LaBi3S6 (P2_1/m, monoclinic)
functional: r2SCAN+rVV10
magnetic moment per atom: 0.00 μ_B/atom

Ba8Zr3Sb4O24 (Pm-3m)
functional: r2SCAN meta-GGA
magnetic moment per atom: 0.00 μ_B/atom

KIr2P2F (I4/mmm, tetragonal)
functional: r2SCAN meta-GGA
magnetic moment per atom: 0.00 μ_B/atom

Ga4GeSb2Se (I-42m, tetragonal)
functional: r2SCAN+rVV10
magnetic moment per atom: 0.00 μ_B/atom

NaLiNd7Al3O16 (Cm)
functional: r2SCAN meta-GGA
remark: 4f moments left out
magnetic moment per atom: 0.00 μ_B/atom

LaRuInH2 (P6_3/mmc, hexagonal)
functional: r2SCAN meta-GGA
magnetic moment per atom: 0.00 μ_B/atom

TiWPb (P4/nmm)
functional: r2SCAN meta-GGA
magnetic moment per atom: 0.00 μ_B/atom

AlB2-type YSi2
functional: r2SCAN+rVV10
magnetic moment per atom: 0.00 μ_B/atom

Li4B4C4H (Cm)
functional: r2SCAN meta-GGA
magnetic moment per atom: 0.00 μ_B/atom

C40 VSi2 (P6_222, hexagonal)
functional: r2SCAN meta-GGA
remark: the magnetic order is undecided
magnetic moment per atom: 0.06 μ_B/atom

Ca2YB2N4Cl (P-3m1, trigonal)
functional: r2SCAN meta-GGA
magnetic moment per atom: 0.00 μ_B/atom

Cu2Au3 (P4_132, cubic)
functional: r2SCAN meta-GGA
magnetic moment per atom: 0.00 μ_B/atom

Sn3GeTe4 (R3m, rhombohedral)
functional: r2SCAN+rVV10
magnetic moment per atom: 0.00 μ_B/atom

AgPbRu2O7 (Imma, orthorhombic)
functional: r2SCAN meta-GGA
magnetic moment per atom: 0.00 μ_B/atom

Co4Ir5 (Immm)
functional: r2SCAN meta-GGA
magnetic moment per atom: 0.00 μ_B/atom

LiAlSi2C3 (P6_3/mmc, hexagonal)
functional: r2SCAN meta-GGA
magnetic moment per atom: 0.00 μ_B/atom

TiGe23N32 (P-43m, cubic)
functional: r2SCANh
magnetic moment per atom: 0.00 μ_B/atom

PtTi9O20 (P21212)
functional: r2SCAN meta-GGA
magnetic moment per atom: 0.00 μ_B/atom

ScRu3Al2 (P-3m1)
functional: r2SCAN meta-GGA
remark: the magnetic order is undecided
magnetic moment per atom: 0.07 μ_B/atom

L12 NbZn3 (Pm-3m, cubic)
functional: DFT (PBEsol)
magnetic moment per atom: 0.00 μ_B/atom

Li2SnTe2 (Pnma, orthorhombic)
functional: r2SCAN+rVV10
magnetic moment per atom: 0.00 μ_B/atom

Ba4CrGeS8 (Pmc2_1, orthorhombic)
functional: r2SCAN meta-GGA
remark: the magnetic order is undecided
magnetic moment per atom: 0.14 μ_B/atom

CaCu2O4 (I41/a)
functional: HSE06 hybrid DFT
magnetic moment per atom: 0.00 μ_B/atom

Sc2Mg7Sn (P4/mmm, tetragonal)
functional: BEEF-vdW
magnetic moment per atom: 0.00 μ_B/atom

CsXe34I (P-6m2, hexagonal)
functional: rev-vdW-DF2
magnetic moment per atom: 0.00 μ_B/atom

MoCoGe (F-43m)
functional: r2SCAN meta-GGA
magnetic moment per atom: 0.33 μ_B/atom

Lu6Nb3C8 (P1, triclinic)
functional: r2SCAN meta-GGA
magnetic moment per atom: 0.05 μ_B/atom

AgGaSi3H2Br2Cl (P-1, triclinic)
functional: r2SCAN meta-GGA
magnetic moment per atom: 0.00 μ_B/atom

Bi2TeS2 (P321, trigonal)
functional: rev-vdW-DF2
magnetic moment per atom: 0.00 μ_B/atom

Ag8Mn7PoF48 (P1, triclinic)
functional: r2SCAN meta-GGA
remark: the magnetic order is undecided
magnetic moment per atom: 0.20 μ_B/atom

La8Ga16O35Se (C2/m)
functional: r2SCANh
magnetic moment per atom: 0.00 μ_B/atom

La2FePd6 (Fm-3m, cubic)
functional: r2SCAN meta-GGA
magnetic moment per atom: 0.00 μ_B/atom